First-principles data

Mn substituting for Al at the Σ5 (210)[001] symmetric tilt grain boundary in NiAl with the CsCl structure, area per solute atom of 0.73 nm² by r2SCAN meta-GGA (remark: not checked against measurements; the host has moments that may be an artifact) -> Rice-Wang strengthening energy per solute atom (positive = strengthening, negative = embrittling), solute left at its as-cleaved site 0.32 eV, areal change in separation energy caused by the solute, with no solute rearrangement to other sites on the fracture surface 0.07 J m-2, free surface segregation energy E_seg (bulk NiAl substitutional reference, solute not moved from its as-cleaved site, exothermic negative) -0.05 eV
magnesia, point defect B_Mg, overall spin moment 1 μB when the defect charge is 0, 0 μB when it is -1 by HSE06 hybrid DFT (remark: one vibration describes it poorly; from an extrapolated curve; such barriers missed their lab check, and real ones can be far lower) -> Marcus electron-capture barrier, q = 0 0.41 eV
gaseous MnCp(CO)2(NCMe), name: (acetonitrile)dicarbonyl(cyclopentadienyl)manganese by ωB97M-V//ωB97X-D3(BJ) -> proportion of Mn 3d character in the extra electron's orbital at the fragmented anion geometry 39 %, proportion of C 2p character in the extra electron's orbital at the fragmented anion geometry 36 %, proportion of O 2p character in the extra electron's orbital at the fragmented anion geometry 20 %, fraction of the fragmented anion's excess-electron orbital lying outside the occupied free-atom shells 4 %, RMS orbital radius r_rms of the additional electron in the fragmented negative ion 1.8 angstrom
tantalum metal (space group #136), point defect Ag_i by r2SCAN meta-GGA -> QTAIM atomic charge q(Ag) -1.14 e, local magnetic moment on Ag 0 Bohr magnetons, defect relaxation volume 22.3 Å³, closest Ag-Ta contact 2.43 angstrom
a-InGaZnO4 at a low density of 5.53 g/cm³, O atom (neighbours Zn at 1.89 Å (which has 4 O), Zn at 1.94 Å (4 O), In at 2.19 Å (6 O), In at 2.21 Å (5 O)), pristine, quenched model 5, 1 eV broadening, energies calibrated against the measured ZnO peak by LAK with a full core hole on r²SCAN geometries (remark: not checked against measurements; a learned potential made the glass) -> cross section at the 1st of 3 maxima in the O K-edge NEXAFS spectrum 0.80 Mb, O K-edge XAS intensity at the top of peak 2 of 3 (as a cross section) 0.85 Mb, σ_abs at the 3rd of 3 O K-edge peaks 0.65 Mb
germanium, point defect O_Ge, expt. lattice, q = -1, C2v by HSE06 hybrid DFT -> average O–Ge bond length (2 bonds of the defect O, 64-site supercell, single k-point) 1.819 angstrom
amorphous gallium zinc oxide with an atomic Ga:Zn ratio of 5:1, Ga atom (bonded to 4 O at 1.82 to 1.86 Å) (the highest in coupling of 3 such), quenched structure 3, no defects by HSE06 on r²SCAN geometries (remark: such values missed their lab check; a learned potential made the glass) -> ⁷¹Ga NMR quadrupolar coupling parameter C_Q 16.1 MHz
(0001)-oriented α-Al2O3 with a hydroxylated surface (15.3 bridging OH sites/nm²), band of the O-H stretch of hydrogen-bonded OH bonded to two Al (the higher in wavenumber of 2 such; 3 modes per cell) at the reacting site after the step O-H* + Si(nPr)Cl3 → O-Si(nPr)Cl2* + HCl, 1.4 nm² per periodic cell by rev-vdW-DF2 (remark: such values missed their lab check in r2SCAN+rVV10; the product may have lower forms) -> intensity-weighted ⟨ν̃_harm⟩ 3600 cm-1
SiH3 on IrSi(011) (axes b < a < c), Si termination, precovered with 15.3 Si per nm², slab cell with a surface area of 1.57 nm² by optB88-vdW//rev-vdW-DF2 (remark: the same calculation in rev-vdW-DF2 missed its lab check on clean surfaces; an adsorbed state may be short-lived; the layer is metastable) -> shift in adsorption energy vs. the clean surface (positive if weaker) 0.35 eV
reaction CoCp(CO)2* → Co(CO)2* + (Cp)* on Co/Si-terminated CoSi(100) precovered with 1.9 (Cp) per nm², slab cell with a surface area of 1.56 nm² by r²SCAN+rVV10//rev-vdW-DF2 (remark: the same calculation in rev-vdW-DF2 missed its lab check on clean surfaces' barriers; the barrier may be far too high, as the path may not begin at the reactant's lowest pose; the energy of spin polarization is rev-vdW-DF2's; the slab's lower magnetic state isn't used) -> transition-state energy relative to the gas-phase reactant -1.41 eV
monoclinic HfO2 (space group P21/c), Ca on Hf's site next to Nb on Hf's site, charge -2, spin 1/2, about C1 symmetry, nucleus: Nb with 7 O at 1.95 to 2.27 Å, part of the defect and with the most spin by PBEsol on HSE06 geometries (remark: transition-metal guests' couplings missed their lab check; the orbital term is left out, and may be large) -> anisotropic hyperfine constant b of ⁹³Nb (A∥ = a + 2b) -90.4 MHz
4H-SiC(0001) with bilayer-height steps and H termination away from the reaction site, reaction H(g) + NH2* → NH* + H2(g) (abstraction by a radical) at a surface C atom at a step's edge, neighbouring C site occupied by H, cell area 2.62 nm² by RPBE//r²SCAN+rVV10 (remark: r2SCAN+rVV10 missed its lab check on barriers) -> Ea from the adsorbed state 0.04 eV, transition state energy with respect to the isolated reactants 0.05 eV, reverse activation barrier measured from the adsorbed final state 0.78 eV, overall activation energy, largest rise from any state to a later one, with desorption included 0.05 eV
the first transition state in the aqueous oxidation of the Al-N bond of AlCl2(H2O)-NH2 (a cluster model of AlN) by Br2, 3 further explicit waters, etchant at 1 mol/L, multistep oxidation; at this point: N-Br forms by B3LYP-D4/C-PCM -> Al–N(leaving group) distance 1.885 angstrom, magnitude of the imaginary wavenumber 51 cm-1
zinc blende AlN with Ga on 16.7% of the cation sites and Lu on 16.7% of the cation sites, stress-free, one quasi-random Al32Ga8Lu8N48 cell by DFT-LDA (remark: not checked against measurements) -> cell length a 4.474 angstrom
reactant complex of the gas-phase abstraction Sc(Me-amd)3 + H → Sc(CH3NC(CH2)NCH3)(Me-amd)2 + H2, doublet; Me-amd: N,N'-dimethylacetamidinate by PBE0-D3(BJ)//ωB97X-D3(BJ) (remark: not checked against measurements) -> H_rel (298 K, separated reactants as zero) -4.3 kJ mol⁻¹
zinc(II) oxide, Cu_Zn–Vac_O center, charge 0, spin 1/2, about Cs symmetry, nucleus: O with 1 Cu at 1.91 Å and 3 Zn at 2.00 Å, 1.91 Å from the atom with the most spin by HSE06 hybrid DFT (remark: this charge is never the stable one) -> Np↑ − Np↓ in the atom's PAW sphere 0.092 electrons
Zn_3 on single-layer MoSe2, lowest-energy structure found, unreacted with the surface by rev-vdW-DF2 (remark: the same calculation in r2SCAN+rVV10 missed its lab check; a cluster changed between flat and heaped in this method; the heaped form may be barely stable, or a saddle) -> energy released per atom when isolated adatoms aggregate into the cluster (positive if exothermic) 0.13 eV, binding energy of one atom to the rest of the adsorbed cluster, relative to an isolated adatom (positive if bound) 0.29 eV, formation energy per atom with respect to bulk metal 0.82 eV, binding energy per atom relative to free atoms (positive = bound) 0.29 eV
aqueous-phase oxidation of Al(OH)2(H2O)-NH2 (a model cluster for AlN) with H2O2 at the Al-N bond, 3 additional explicit water molecules, 1 M etchant, stepwise oxidation by PBE0-D3(BJ)/SMD//B3LYP-D4 (remark: this method missed its lab check; the change with temperature is unreliable; the metal has fewer neighbors than in many solids, so may react far more easily than its film; the metal may hold too few waters; ωB97M-V's barriers on metals are below measured ones) -> log10(k_Eyring/s⁻¹) per bond at 80 °C with 1 mol/L etchant -8.6
loss of one H atom from adsorbed H2O to the Ru(0001) surface, leaving OH* and H*, at a CH2CHCH2 precoverage of 2.9 per nm², slab cell with a surface area of 1.02 nm² by rev-vdW-DF2 (remark: not checked against measurements) -> ΔE_rxn (species adsorbed separately) -0.59 eV
F2 on clean AlN(10-10), coverage 1.08 per nm², reacted: split into 2 × F (on Al), 1 F-F bond opened by r²SCAN+rVV10 -> change in nonlocal dispersion energy on adsorption -0.10 eV
Si(111), each top Si atom capped by one F, after adsorption of 3.5 F nm⁻², 1.15 nm² slab cell by r²SCAN+rVV10 (remark: a rebuilt layer, which a real surface needn't reach) -> pre-modification mean Bader charge, lifted surface Si bonded to 1 added F 0.88 e, Bader charge after modification (mean), lifted surface Si bonded to 1 added F 2.44 e
the reaction CH3OH* → CH3* + OH* on Rh(211) precovered with 1.7 hfac per nm², 1.78 nm² cell, hfac: hexafluoroacetylacetonate by harmonic transition-state theory on optB88-vdW//rev-vdW-DF2 (remark: the same calculation in rev-vdW-DF2 missed its lab check on clean surfaces' barriers; the layer has a lower arrangement that the search missed; the search may have missed a lower arrangement of the layer; any barrier to entering the layer is left out) -> log10 of the probability of reaction per impinging gas molecule at 300 °C, provided the layer does not block it -4.7
ML GaSe/ML Al2Se3 vdW heterostructure (Al2Se3 in the polar α-In2Se3 phase), 1×1/1×1 stack, matching strain applied to the polar layer, its 6-fold side facing GaSe and its polarization P pointing away by r²SCAN+rVV10 (remark: not checked against measurements) -> vacuum-aligned VBM (upper-side vacuum as zero, at 0.21 of the Γ-to-K path) -5.971 eV, projected weight of the highest-energy valence band state on layer 1 from the bottom 8 %, projected weight of the highest-energy valence band state on layer 2 from the bottom 92 %, vacuum-aligned CBM at M (top-side vacuum reference) -4.858 eV, proportion of the conduction-band-edge state localised in layer 1 from the bottom 99 %, proportion of the conduction-band-edge state localised in layer 2 from the bottom 1 %
the aqueous cleavage of the Si-C bond of Si(OH)2-CH2 in the ring Si(OH)2CH2(SiH2CH2) (a cluster model of SiC or SiCO) by water, 3 further explicit waters, in pure water, an alternative to the lowest path found, associative path by PBE0-D3(BJ)/SMD//B3LYP-D4 (remark: this method missed its lab check) -> Gibbs free energy barrier at 25 °C (largest rise from the reactants or any preceding minimum) 122.9 kJ mol⁻¹
bare (0001) face of beta-Si3N4, O atom (bonded to H and O, and to Si of the surface) of intact adsorbed H2O2, adsorbed at an areal density of 0.67/nm² by PBEsol ΔSCF on r²SCAN+rVV10 geometries (remark: its lab check passed, but had no case like this; the surface is metastable, as it has a lower form; at best metastable, as a reacted form is lower; less sure, as electrons probably drifted into a level that the hole pulls down) -> O 1s BE (vs. E_vac of the adsorbate-free surface, one-point calibration to experiment) 541.15 eV
the reaction MoHCp(CO)3* → MoH(cyclo[CCHCHCHCH])(CO)3* + H* on Mo(110) precovered with 9.1 CO per nm², 1.75 nm² cell by harmonic transition-state theory on rev-vdW-DF2 (remark: this method missed its lab check on clean surfaces' barriers; the barrier may be too high, as the path starts above the reactants' lowest state; a lower path, on which other bonds change too, may exist; may be too fast, as any rise to the separated fragments isn't counted) -> log10 of the forward rate constant in s⁻¹ at 200 °C -15.6, log10 of the forward rate constant in s⁻¹ at 300 °C -10.5, log10 of the forward rate constant in s⁻¹ at 400 °C -6.9
the reaction Zn(C2H5)(acac)* → Zn(C2H5)* + acac* on Pt(111), acac: acetylacetonate by RPBE//rev-vdW-DF2 (remark: this method puts whole depositions too far uphill; a bond is so stretched that an adsorbate may be little more than its pieces; a pose with a barely broken bond is lower) -> ΔE_rxn (species adsorbed separately) 0.06 eV
β-gallium(III) oxide (space group #12), Ca_Ga–Sn_Ga center, defect charge +1, S = 1/2, Ga positions (6 × O, d_avg = 2.00 Å) and (6 × O, d_avg = 2.00 Å), ~C1 point symmetry by PBEsol on HSE06 geometries -> sum of Ca atomic spin populations 0.00 electrons, sum of Ga atomic spin populations -0.01 electrons, sum of O atomic spin populations 1.01 electrons, sum of Sn atomic spin populations 0.00 electrons
indium(III) phosphide, point defect P_i, charge 0, Cs symmetry, atom: the defect's P, with 1 P and 3 In as neighbours by r2SCAN meta-GGA -> maximum eigenvalue of the atom's 3×3 on-site Hessian block (all other atoms frozen) 18.3 eV/Å², self-force constant along the middle principal axis with the rest of the lattice frozen 8.27 eV/Å², smallest eigenvalue of the on-site force-constant matrix with all other atoms held fixed 1.73 eV/Å²
zirconium diboride (space group #191), point defect Rh_Zr by optB86b-vdW on r²SCAN geometries (remark: not checked against measurements; may not be converged with the cell's size) -> defect formation energy of dissolved Rh, chemical potentials fixed by bulk Rh and bulk Zr 4.71 eV
unsaturated bond on a Si atom bonded to three other Si atoms, close to the interface of SiO2 on Si(001), 0.7 Å into the Si from interface 2, total charge 0, reaction: Si-H + H2O → Si-OH + H2 by r²SCAN+rVV10 (remark: one path at one site in one model; not checked against measurements) -> barrier for the forward reaction 1.65 eV, barrier height for the reverse reaction 1.83 eV, energy change of the reaction (products minus reactants) -0.18 eV
amorphous In-Ga-Zn oxide (In:Ga:Zn = 3:2:1), O atom (neighbours Ga at 1.85 Å (which has 4 O), Ga at 1.88 Å (4 O), Zn at 1.96 Å (5 O), In at 2.52 Å (6 O)), defect-free, quenched sample 3, 1 eV broadening, energy scale calibrated to ZnO's measured peak by r²SCAN with half a core hole (remark: such values missed their lab check; a learned potential made the glass) -> rising-edge energy at 0.25 Mb in the O K-edge absorption spectrum 532.71 eV, O K-edge XAS centroid (528–548 eV) 539.31 eV, O K-edge XAS peak position (1st of 2 peaks) 536.0 eV, O K-edge photoabsorption peak location (no. 2 of 2) 540.1 eV